Simulation summary

WC run on rhombohedral Li3AuSe2 (R-3c) finished: theoretical direct gap Eg,dir = 2.235 eV